Simulation summary

At the DFT-r2SCAN level, hexagonal MoTa₄HfAs₆ (P6̄m2, #187) shows an average volume per atom of 18 Å3/atom.

According to r²SCAN0, W2Si3O12 (R-3c) has a calculated bandgap energy of 5.7 eV.

According to r²SCAN+U, orthorhombic WRuO₄ (Pnc2, #30) has an average volume per atom of 11 Å3/atom.

According to G0W0@r²SCAN, cubic MoHf (Pm3̄m, #221) has a hot-electron lifetime at 2 eV (G0W0) of 6.0 fs, a hot-electron inelastic mean free path at 2 eV calculated with G0W0 of 4.5 nm, a hot-electron inelastic mean free path at 5 eV calculated with G0W0 of 1.2 nm, an inelastic lifetime τ of 2 eV holes in the G0W0 approximation of 2.1 fs and a hot-hole inelastic mean free path λ_h at 2 eV from one-shot GW of 0.9 nm.